Computed values

- thermal ALD of Pt on Pt(111) from Pt(CH3)3Cp, then CH3CH2I, then H2, doses: 10 Pa for 2 s then 100 Pa for 10 s then 100 Pa for 10 s, with 5 s purges: a mean-field microkinetic model on optB88-vdW//rev-vdW-DF2 (worse than guessing on published processes) (remark: this model missed its lab check; the precursor already loosens a ligand as it lands; the model has no sink for the precursor's carbon, so any that stays limits growth; the window has gaps) lower limit of the ALD temperature window (scanned from 50 to 400 °C) 50 °C
- SiGe:N (F-43m, N_N = 2.2×10²⁰ cm⁻³, 0.926% of Ge sites), ordered alloy, periodic neutral dopants on 3m-symmetry sites, pristine r2SCAN cell, no SOC: LAK on r²SCAN geometries (remark: not checked against measurements) change in energy on doping of the lowest minority-spin level arising from the splitting of the conduction band edge -0.100 eV, spectral weight of the lowest minority-spin CBM-derived level 27 %, ΔE_CBM (doped − undoped, 2nd-lowest sublevel, minority spin) 0.004 eV, share of the conduction-band-edge spectral weight in its second-lowest split component (minority spin) 47 %, minority-spin doping-induced shift of the third-lowest split conduction band edge level 0.113 eV, w3 of the split conduction band minimum (minority spin) 23 %